When a surface Mg atom (bonded to 5 O, and to O of the adsorbate; 1.1 Å below the adsorbate-free surface's top heavy atom; one of 3 alike) beside the adsorbed product of the step OH* + CF3COOH → O2CCF3* + H2O on MgO with a hydroxylated (111) face carrying bridging OH at an areal density of 13.1 nm⁻² (at a coverage of 1.09/nm²) is calculated with r²SCAN+rVV10 (remark: the product may have lower forms), the length of the shortest magnesium–oxygen bond is 1.99 angstrom, the distance from Mg to its farthest bonded O neighbor is 2.09 angstrom and the Mg–O bond length to the adsorbate is 2.22 angstrom.